At the B2GP-PLYP-D3(BJ)//ωB97X-D3(BJ) level, gas-phase dissociative attachment (e + Sn(SiH3)4 → SiH3 + Sn(SiH3)3⁻) (remark: not checked against measurements) shows a thermochemical threshold energy at 0 K of 0.21 eV.
At the r²SCAN+rVV10 level, Co(CO)3(NO) adsorbed on Ru(0001), with a full layer of H in fcc hollows (coverage 0.99 per nm², reacted: CoC3HNO4 (with H from the surface, on H and Ru)) (remark: not checked against measurements; other products may be lower) shows a reactive adsorption energy from the gas (negative if exothermic) of -0.83 eV.
According to harmonic transition-state theory on r²SCAN+rVV10//rev-vdW-DF2, the reaction cyclo[CH2CH2CH2CH2CH2CH2]* → cyclo[CH2CH2CH2CH2CH2CH]* + H* on Al-terminated γ-TiAl(110) (remark: the same calculation in rev-vdW-DF2 missed its lab check on barriers; a lower minimum than the products' lies just after the saddle; the slab's lower magnetic state isn't used) has a log10 of the backward rate constant in s⁻¹ (300 °C, per site at unit coverages) of 2.2.
At the LAK ΔSCF on r²SCAN geometries level, an In atom (with a share of the trapped electrons; neighbours O at 2.08, 2.13, 2.20 and 2.26 Å; nearest metal In at 2.82 Å; 4.81 Å from the defect) at an O vacancy holding one H (charge -1; as H on metal; the missing O was bonded to 1 In and 2 Zn; nearest metals Zn at 1.8 Å, Zn at 2.0 Å, In at 2.2 Å, In at 3.2 Å and Zn at 3.3 Å) in amorphous In-Zn oxide (In:Zn = 1:2) (remark: not checked against measurements; a learned potential made the glass; it may ionize in a larger cell; metals trap two of the electrons, and in HSE06 such forms are almost never as stable as charge +1; without the cell's charged background, about 0.2 eV higher per unit of positive charge) shows a core-level In 3d binding-energy shift (relative to its element's mean in the defect-free film) of -0.37 eV.
According to PBEsol (partly with r²SCAN force constants) + T-matrix and Boltzmann transport, Cu on Ga's site in β-Ga2O3 (space group C2/m) (octahedral Ga site, neutral, 2 unpaired electrons, 1e20 defects/cm³, averaged over directions) (remark: the same calculation in r2SCAN missed its lab check; leaves out scattering by the defect's spin or reorientation) has a lattice thermal conductivity at 300 K (with only the defect's mass change) of 17.0 W/(m K) and a lattice thermal conductivity at 300 K (with only the defect's force-constant change) of 16.5 W/(m K).
At the transition-state theory on HSE06-D3(BJ)//r²SCAN+rVV10 level, the etch step (*O)2SiF2 + SF4(g) → (*O)SiF3 + *OSF3 (SF4 breaking the Si-O back bond) on α-quartz SiO2(0001) slab at a geminal hydroxyl coverage of 9.7 OH/nm² (A_cell = 1.44 nm²) (remark: r2SCAN+rVV10 missed its lab check on barriers) shows a log10 of the rate of crossing the barrier in s⁻¹ (from the gas at 1 Torr, per free site, 25 °C) of -35.4, a log10 of the rate of crossing the barrier in s⁻¹ (from the gas at 1 Torr, per free site, 250 °C) of -20.3, a log10 of the rate of crossing the barrier in s⁻¹ (from the gas at 1 Torr, per free site, 600 °C) of -12.1, a log10 of the rate constant of crossing the barrier in s⁻¹ (from the adsorbed state, 25 °C) of -31.6, a log10 of the rate constant of crossing the barrier in s⁻¹ (from the adsorbed state, 250 °C) of -13.4 and a log10 of the rate constant of crossing the barrier in s⁻¹ (from the adsorbed state, 600 °C) of -3.7.
At the GGA-PBEsol level, Sb substitution for Si at the (113) TB of C54 TiSi2 (A = 0.72 nm² per solute, unit cell set with c > b > a) (remark: not checked against measurements; the fracture surfaces are metastable) shows a Rice-Wang change in the work of separation per solute atom (negative if embrittling) (solute at its most stable site on either fracture surface) of -1.16 eV.
At the r²SCAN level, the full screw dislocation in cubic GaP (gallium monophosphide) (space group F-43m, #216) (Burgers vector 1/2⟨110⟩, line along ⟨110⟩, core structure: glide set, reconstructed with a double period, dipole array with cores 19 Å apart) (remark: this method missed its lab check; the lowest core is split in two, so its energy depends on the cell) shows a core energy above that of the lowest structure in r2SCAN of 0.011 eV/Å.
According to RPBE + harmonic transition-state theory on rescaled rev-vdW-DF2 geometries and vibrations, B in-diffusion at Si-terminated TaSi2(10-12) (boron coverage 1.0 nm⁻², from the most favorable site on the surface to the most favorable one at most 2.15 Å beneath it) (remark: not checked against measurements) has a log10 of the rate constant in s⁻¹ (200 °C) of -0.3, a log10 of the rate constant in s⁻¹ (300 °C) of 2.0 and a log10 of the rate constant in s⁻¹ (400 °C) of 3.7.
At the r²SCAN+rVV10 level, F adatom on amorphous InGaZnO4 with 6.9 OH/nm² (adsorbate surface density 0.86 × 10¹⁸ m⁻²) (remark: not checked against measurements; one small patch, and a learned potential made the glass; the surface is metastable, as it has a lower form) shows an adsorption energy (negative if bound) of -2.59 eV and an adsorption energy (against half a free F2 molecule) of -1.73 eV.
According to ωB97M-V without VV10//ωB97X-D3(BJ), gaseous AsHI (name: hydridoiodoarsenic) has a dipole moment of 1.17 D.
According to DFT-LDA, the 4-formula-unit perovskite SrTiO3 cell containing 1 Zn in place of Ti and 1 vacant O site (stress-free monoclinic Cm phase, most stable ordering found, pseudocubic frame with a ≤ b ≤ c) (remark: the same calculation in PBEsol on the r2SCAN+rVV10 structure missed its lab check) has an optical permittivity along a of 5.45, an optical permittivity along b of 5.32 and an optical permittivity along c of 5.16.
According to PBEsol ΔSCF on r²SCAN+rVV10 geometries, a surface Ir atom (bonded to 9 Ir, and to C of the adsorbate; 0.1 Å above the adsorbate-free surface's top heavy atom) beside the adsorbed product of the step NMe2* → NMe* + CH3* (earlier: NMe2 is adsorbed alone) on bare Ir(111) (coverage 0.98 per nm²) (remark: its lab check passed, but had no case like this; the product may have lower forms) has a core-level Ir 4f7/2 binding energy (from the Fermi level, calibrated to one measured line) of 60.45 eV and a core-level Ir 4f7/2 binding-energy shift (relative to the substrate's own line) of -0.36 eV.
According to B3LYP-D4/C-PCM, the first intermediate in the aqueous cleavage of the Si-Si bond of SiF-Si at a corner of a ten-atom cage cut from silicon and capped with H, as on a (111) face (a cluster model of silicon) by F⁻ (3 further explicit waters, etchant at 1 mol/L, associative path; at this point: adduct) has a Si-Si distance (bond to the leaving group) of 2.357 Å.
At the PBE0-D3(BJ) level, the gas-phase reaction NbCl5(thf) → NbCl5 + THF (thf: tetrahydrofuran) (remark: not checked against measurements) shows a bond dissociation enthalpy at 298 K of 86.5 kJ/mol and a reaction entropy at 298 K and 1 bar of 174 J/(mol K).
At the CCSD(T)//PBE0-D3(BJ) level, the gas-phase reaction Y(iPr)3 → YH(iPr)2 + propene (remark: not checked against measurements) shows a reaction enthalpy at 298 K of 96.3 kJ/mol.
According to r²SCAN-D4/SMD//B3LYP-D4 with no outer waters, the substitution step from [SbF2(OH)2]⁻ to [SbF3(OH)]⁻ in water (HF consumed, H2O released) (remark: not checked against measurements, and ωB97M-V/SMD's mean absolute error on binding constants is 8.1 log units) has a log10 of the equilibrium constant at 25 °C of 7.6.
According to r²SCAN+rVV10, dicarbonyl(methylcyclopentadienyl)(nitrosyl)molybdenum adsorbed on a full inhibitor layer of butanethiol (bound by BuSH → C4H9S* + ½ H2; 5.9 per nm²) on bare Mo(110) slab (in-plane cell area 1.54 nm²) (remark: not checked against measurements) has a molecular adsorption energy (negative if bound) of -0.45 eV.
According to r²SCAN+rVV10, the reaction Ru(tmm)(CO)3 → Ru(tmm)(CO)2* + CO* (Ru(tmm)(CO)3 = tricarbonyl(trimethylenemethane)ruthenium) on bare W(110) slab (in-plane cell area 1.13 nm²) (remark: this method missed its lab check on barriers) has a transition-state energy (relative to the separated reactants) of -5.73 eV.
According to r²SCAN, an O atom (bonded to 1 In and 2 Ga; 2.81 Å from the defect) at interstitial H (charge -1; as H on metal; nearest metals Zn at 1.6 Å, Zn at 1.7 Å, Zn at 2.9 Å, Ga at 3.2 Å and In at 3.5 Å) in amorphous 1:1:4 indium-gallium-zinc oxide (remark: not checked against measurements; a learned potential made the glass; usually not the lowest form at this charge; includes a lasting rearrangement of the glass; without the cell's charged background, about 0.2 eV higher per unit of positive charge; with the core hole its sign may differ) has an initial-state O 1s binding-energy shift (relative to its element's mean in the defect-free film) of -0.01 eV and an initial-state O 1s binding-energy shift (relative to the same atom without the defect) of 0.10 eV.
At the r²SCAN+rVV10 level, the reaction Si-N + H2O → Si-OH + H-N of one molecule with one Si-N bond in a-SiCN:H (21 at.% H, Si46N32C26H28) (at one 1.84 Å bond picked for a low transition state, with the attacked Si bonded to 1 N and 3 C, and the leaving N to 3 Si at angles of 84° and 132° to the bond, in the product) (remark: the glass is a bond-switching model) shows a Bader charge of the attacked Si of 2.89 e, a Bader charge of the leaving N of -1.95 e, a Bader charge of the molecule's O of -1.48 e and a Bader charge of the transferred H of 0.44 e.
According to RPBE//rev-vdW-DF2, the reaction Mo((CH3)3CN)2(N(CH3)2)* → Mo((CH3)3CN)2* + N(CH3)2* on Si-terminated Mo3Si(110) (remark: this method puts whole depositions too far uphill) has a reaction energy (each species adsorbed separately) of -0.55 eV.
According to r²SCAN+rVV10 with PBEsol's Born charges and ε∞, rutile TiO2 with 2 Al for Ti and 1 O vacancy in 8 formula units (lowest arrangement found, (110) film clamped to the lattice of RuO2, space group Cm, the ideal rutile cell's axes a ≤ b, single domain at 0 K and fixed strain) (remark: this method missed its lab check; the cell is polar, so this may be a frozen ferroelectric's response; r2SCAN+rVV10 missed a lab check of how strain shifts anatase's soft mode; undoped rutile TiO2 comes out much too soft) has a polarization induced by 1 MV/cm (normal to the film, in the softer sense) of 2.83 μC/cm² and an energy density stored at 1 MV/cm (normal to the film, in the softer sense) of 1.43 J/cm³.
At the HSE level, nitrogen-site germanium in wurtzite gallium mononitride (charge +1, spin 1, about C3v symmetry, nucleus: Ga with 4 N at 1.94 to 1.97 Å, 3.69 Å from the atom with the most spin, mean of 6 alike) (remark: the isotropic part lacks core polarization) shows an isotropic ⁶⁹Ga hyperfine coupling a of -4.20 MHz and an axial ⁶⁹Ga hyperfine coupling b (A∥ = a + 2b) of 0.24 MHz.
At the ωB97M-V//ωB97X-D3(BJ) level, gaseous TeO (name: tellurium monoxide) shows a Te 5p share of the orbital emptied by vertical ionization of 71 %, a O 2p share of the orbital emptied by vertical ionization of 27 % and a root-mean-square radius of the orbital emptied by vertical ionization of 1.6 Å.
According to ωB97M-V//ωB97X-D3(BJ), electron-impact ion-pair formation from gas-phase MoSF giving MoS⁺ and F⁻ (remark: not checked against measurements) has a thermochemical threshold energy at 0 K of 9.66 eV.
At the optB88-vdW//r²SCAN+rVV10 level, the reaction NH2* + aniline → NHPh* + NH3 on amorphous Si3N4, surface groups: 4.3 NH2/nm² + 4.3 NH/nm² (in-plane cell area 1.16 nm²) (remark: not checked against measurements; its edge-sharing tetrahedra may be unusually reactive; one patch of a glass that a learned potential made; the slab has a lower form) shows a reaction energy (from the separated reactants to the adsorbed products) of -0.87 eV, a reaction energy (from the separated reactants to the separated products) of -0.33 eV and a desorption energy of the gaseous product of 0.54 eV.
At the optB88-vdW//rev-vdW-DF2 level, the decomposition of adsorbed CHC to adsorbed C2 and adsorbed H on the nitrogen-terminated (10-11) face of ε-TaN (remark: not checked against measurements) shows a reaction energy (each species adsorbed separately) of -0.46 eV.
According to HSE06 (relaxed in HSE06), H interstitial in amorphous Ga-Zn-O (Ga:Zn = 1:2) (site average, E_F at the conduction-band edge, referenced to ½H2) (remark: a learned potential made the glass; not checked against measurements; some of its traps are shallow in r2SCAN, and may ionise in a larger cell) has a formation energy (charge -1) of 0.35 eV.
At the ωB97X-D3(BJ) level, gaseous GeH2Ph⁺ (singlet, cation of: dihydrido(phenyl)germanium) shows a zero-point energy of 2.920 eV.
According to r²SCAN+rVV10, pyridine adsorbed on aminated monoclinic HfO2(001), with 3.8 bridging NH2 and 3.8 bridging OH per nm² (molecular adsorption, coverage 0.95 nm⁻²) (remark: the surface is metastable, as it has a lower form) has a net Bader charge on the adsorbate of 0.02 e and a vacuum level shift on adsorption of -0.93 eV.
According to r²SCAN, O_i in an m-HfO2(010) stack between TiN(001) electrodes with 3.7 O/nm² in excess (in HfO2 (monoclinic), d = 10.4 Å from the outer electrode plane at interface 1, 9.4x10^13 cm^-2) (remark: one site in one model; the defect moves or rebonds away from this site) has a charge state at the electrode's Fermi level of -2 e, a number of Bader electrons that the electrode gains from the defect of -0.84, a Bader charge of the O atom of -1.31 e and a length of the O atom's shortest bond, to Hf of 2.02 Å.